Crystal	Space group	Case	Functional	Remark	Result
La2HfO5	Cmcm	Y substituting for La, 1 in 8	rVV10	doubtful: it includes the strain energy of another functional's geometry	substitution energy -0.31 eV
Mg3La2Co2	#12	-	MACE-MPA-0 (machine-learned potential)	-	lowest optical phonon at the zone centre (negative if imaginary) 67.70 cm⁻¹
Ta2Ru	#123	-	r2SCAN+SOC	-	volume 16.4 Å³ per atom
Rh3CuAl2	#123	neutral vacant rhodium site (14-fold site), 24-atom cell	r2SCAN+rVV10	-	density of states within about 0.4 eV of the Fermi level 0.468 states/eV per atom